According to DFT (r2SCAN), a Ga atom (bonded to 4 O at 1.83 to 1.85 Å) in amorphous In-Ga oxide (In:Ga = 1:2) (defect-free, quenched sample 7) (remark: such values missed their lab check; a learned potential made the glass; the sign means little, as η is near 1) has a quadrupole interaction constant C_Q of the ⁷¹Ga nucleus of -13.7 MHz and a quadrupole asymmetry parameter η of 0.93.
According to HSE06 on r²SCAN geometries, a Ga atom (bonded to 4 O; 2.94 Å from the defect) at an O vacancy holding two H (charge +2; as one H on metal and a hydroxyl; the missing O was bonded to 3 Ga; nearest metals Ga at 1.8 Å, Ga at 1.9 Å, Ga at 2.3 Å, Ga at 3.0 Å and Ga at 3.7 Å) in amorphous Ga₂O₃ (remark: such values missed their lab check; a learned potential made the glass) has a quadrupole interaction constant C_Q of the ⁷¹Ga nucleus of -12.8 MHz.
According to HSE06 on r²SCAN geometries, a Ga atom (with a share of the trapped electrons; neighbours O at 1.84, 1.89 and 1.93 Å; nearest metal Ga at 2.39 Å; 2.46 Å from the defect) at an O vacancy holding one H (charge -1; as H on metal; the missing O was bonded to 3 Ga; nearest metals Ga at 1.9 Å, Ga at 2.0 Å, Ga at 2.5 Å, Ga at 2.9 Å and Zn at 3.0 Å) in amorphous Ga-Zn-O with Ga:Zn = 5:1 (remark: such values missed their lab check; a learned potential made the glass; metals trap two of the electrons; includes a lasting rearrangement of the glass) has a quadrupole interaction constant C_Q of the ⁷¹Ga nucleus of 19.5 MHz and a quadrupole asymmetry parameter η of 0.60.
According to LAK on r²SCAN geometries, a Ga atom (bonded to 4 O; 3.61 Å from the defect) at interstitial H (charge -1; as a hydroxyl; nearest metals Ga at 2.4 Å, Ga at 2.5 Å, Ga at 2.6 Å, Ga at 2.8 Å and Zn at 3.0 Å) in amorphous Ga-Zn-O with Ga:Zn = 2:1 (remark: such values missed their lab check; a learned potential made the glass; metals trap two of the electrons; includes a lasting rearrangement of the glass) has a quadrupole interaction constant C_Q of the ⁷¹Ga nucleus of -16.2 MHz.
At the HSE06 on r²SCAN geometries level, a Ga atom (bonded to 4 O at 1.81 to 1.89 Å) (the 2nd highest in coupling of 4 such) in amorphous In-Ga-Zn-O (In:Ga:Zn = 1:4:1) (defect-free, quenched sample 3) (remark: such values missed their lab check; a learned potential made the glass) shows a quadrupole interaction constant C_Q of the ⁷¹Ga nucleus of 22.2 MHz.
At the LAK on r²SCAN geometries level, a Ga atom (neighbours O at 1.82, 1.86 and 2.01 Å; H at 1.52 Å; nearest metal Ga at 2.97 Å; 1.52 Å from the defect) at interstitial H (charge -1; as H on metal; nearest metals Ga at 1.5 Å, Ga at 2.2 Å, Ga at 2.6 Å, Ga at 3.2 Å and Ga at 3.3 Å) in amorphous In-Ga-O with In:Ga = 1:5 (remark: such values missed their lab check; a learned potential made the glass; usually not the lowest form at this charge) shows a quadrupole interaction constant C_Q of the ⁷¹Ga nucleus of 34.1 MHz and a quadrupole asymmetry parameter η of 0.59.
At the HSE06 on r²SCAN geometries level, a Ga atom (bonded to 5 O; to 4 O without the defect; 2.50 Å from the defect) at interstitial H (charge +1; as a hydroxyl; nearest metals Ga at 2.3 Å, Ga at 2.5 Å, Ga at 2.5 Å, Ga at 2.9 Å and Zn at 3.0 Å) in amorphous In-Ga-Zn oxide (In:Ga:Zn = 2:3:1) (remark: such values missed their lab check; a learned potential made the glass; includes a lasting rearrangement of the glass) shows a quadrupole interaction constant C_Q of the ⁷¹Ga nucleus of -5.7 MHz.